crystal & case & method & remark & anion vertical detachment energy [eV] \\
\hline
gaseous Ni(CO)2(NCMe) & name: (acetonitrile)dicarbonylnickel & r2SCAN-D4//ωB97X-D3(BJ) & not checked against measurements & 0.92 \\